Calculated properties

Ni4SeTe3 in P4mm / rev-vdW-DF2 / volume per atom: 19.6 Å³ per atom
GeSnSe4, sheet, on the lattice of ZrSnSe4 / HSE06 / calculated band gap Eg: 0.80 eV
ordered Sn₀.₂Si₀.₈C in No. 160, (11-20) biaxial strain, ε = +3.6% / GFN1-xTB (tight binding) / volume per atom: 12.3 Å³ per atom
ilmenite-type ZnSiO3 in R-3 / PET-OMat-S (machine-learned potential) / isotropic shear modulus μ (Hill approximation): 59.68 GPa / isotropic Young's modulus in the Voigt–Reuss–Hill (VRH) scheme: 161.3 GPa / second-order elastic constant C11: 399.7 GPa / second-order elastic constant C12: 146.5 GPa / second-order elastic constant C13: 79.81 GPa / second-order elastic constant C33: 270.6 GPa
magnesium dioxide in No. 205 / LAK (remark: doubtful: it includes the strain energy of another functional's geometry) / energy relative to the R-3m phase: -85.96 meV/atom
InB₄N₅ in No. 160 / MACE-MPA-0 (machine-learned potential) (remark: doubtful: it relaxed to a cell whose proportions differ from the given one's by over 8%) / ΔHf: -0.55 eV per atom
In₃PAs₂ in No. 156 / PBE / bulk elastic modulus: 52 GPa
KLaHf2O6 in Amm2 / PBEsol / effective mass of electrons: 0.62 m_0
Ga₄TiLa in No. 191 / PBEsol (remark: doubtful) / lattice parameter along the a axis: 4.364 angstrom
SnFe₆LiGe₃ in No. 160, (0001) biaxial strain, ε = -0.8% / PBEsol (remark: doubtful) / net magnetic moment μ: 0.85 μB/atom
ordered PbSnSe₁.₅S₀.₅ in No. 139 / LDA / ΔHf: -0.47 eV per atom
dipotassium manganese tetrafluoride in No. 139, +1.5% uniaxial strain parallel to [110] / r²SCAN / highest spin magnetic moment among all atomic sites: 4.471 μB [experiment: unstrained K2MnF4 (K2NiF4 type, I4/mmm): ordered moment 4.54 μB (single crystal, for Mn, 4.2 K, neutron scattering)]
Cu₂AgGe in No. 6 / PBE / density of states N(E) averaged over approximately EF ± 0.2 eV: 0.283 states/eV per atom
ThCr2Si2-type BaRh2As2 in I4/mmm, -1% uniaxial strain along [100] / PBEsol / volume per atom: 20.8 Å³ per atom
ZrNiF₆ in No. 225 / PBE / isotropic shear modulus μ (Hill approximation): 35.02 GPa / isotropic Young's modulus in the Voigt–Reuss–Hill (VRH) scheme: 92.28 GPa / second-order elastic constant C11: 197.6 GPa / second-order elastic constant C12: 27.65 GPa / second-order elastic constant C44: 17.46 GPa / highest spin magnetic moment among all atomic sites: 1.735 μB
spherocobaltite (cobaltous carbonate) / RPBE / net magnetic moment μ: 0.60 μB/atom